MoSiC<sub>2</sub> in R3m; GGA-PBE; density of states within about 0.2 eV of the Fermi level: 0.406 states/eV per atom; mean Fermi velocity: 2.995 10⁵ m/s
IrO<sub>2</sub>(001) surface in P4<sub>2</sub>/mnm, 9.5 Å film; GGA-PBE; density of states within about 0.2 eV of the Fermi level: 0.661 states/eV per atom
rutile MoO<sub>2</sub>; GGA-PBE; density of states within about 0.2 eV of the Fermi level: 0.414 states/eV per atom; spin polarisation near the Fermi level: 34.69 %; largest spin moment on one atom: 1.568 μB
Ga<sub>2</sub>InNi<sub>6</sub>Mn<sub>3</sub>(10-10) surface in P-3m1, 10.8 Å film; r²SCAN; density of states within about 0.2 eV of the Fermi level: 0.573 states/eV per atom; spin polarisation near the Fermi level: -25.62 %; largest spin moment on one atom: 3.983 μB
ThSb<sub>2</sub>(100) surface in P4/nmm, 4.4 Å film; rev-vdW-DF2; density of states within about 0.2 eV of the Fermi level: 0.500 states/eV per atom
MoGeSi(110) surface in I4mm, 11.6 Å film; GGA-PBE; density of states within about 0.2 eV of the Fermi level: 0.579 states/eV per atom
ZrTiNTe<sub>2</sub> in R3m, isolated sheet, 3 layers; PBE+D3(BJ); density of states within about 0.2 eV of the Fermi level: 0.405 states/eV per atom
CuAl<sub>2</sub>(100) surface in C2/m, 20.1 Å film; r²SCAN; density of states within about 0.2 eV of the Fermi level: 0.315 states/eV per atom
AlGaNi<sub>4</sub>Re<sub>2</sub> in C2/m; GGA-PBEsol; density of states within about 0.2 eV of the Fermi level: 1.148 states/eV per atom
ω-Ti(11-20) surface, 11.4 Å film; GGA-PBEsol; density of states within about 0.2 eV of the Fermi level: 1.506 states/eV per atom
hcp Au in P6<sub>3</sub>/mmc; GGA-PBE; density of states within about 0.2 eV of the Fermi level: 0.299 states/eV per atom; mean Fermi velocity: 12.96 10⁵ m/s
FeB(001) surface in Pnma, 5.9 Å film; revPBE; density of states within about 0.2 eV of the Fermi level: 0.585 states/eV per atom; spin polarisation near the Fermi level: -50.29 %; largest spin moment on one atom: 1.946 μB